Calculations on LiCuInAlSe$_{4}$ (space group I-4) with DFT-PBEsol (remark: doubtful) yield a static ε$_{r}$ of 10.1.
Calculations on Ca$_{2}$NbN$_{3}$ (space group C2/c) with DFT-PBEsol yield a static ε$_{r}$ of 71.1.
With DFT-PBEsol, we obtain for ordered Na$_{3}$AlAs$_{1.5}$P$_{0.5}$ (space group Cm) (remark: doubtful) a static ε$_{r}$ of 17.5.
Calculations on ordered MgSi$_{0.25}$Ge$_{0.75}$N$_{2}$ (space group P1) with DFT-PBEsol yield a static ε$_{r}$ of 9.1.